First-principles data

DD-RSH-CAM predicts that the point defect $\mathrm{Ru_{Mg}}$ in MgZn$_{7}$Se$_{8}$ (space group F$\bar{4}$3m) (ordered alloy) has a zero phonon line (hole capture at charge -1) of 2.41 eV, a relaxation energy (hole capture at charge -1) of 0.18 eV, a mean phonon energy (hole capture at charge -1) of 26 meV, a lower bound on the Huang Rhys factor (hole capture at charge -1) of 7.0, a classical barrier to nonradiative capture (hole capture at charge -1) of 6.73 eV and an emission peak if radiative (hole capture at charge -1) of 2.22 eV.